formula	symmetry	method	avg. distance from Ti to its 10 NNs [Å]
Ti3NbPd8	Immm	r2SCAN	2.737